DFT results

[PBE] InGaSeTe (No. 5): softest optical mode frequency at q = 0 (negative if unstable) = -37.45 cm-1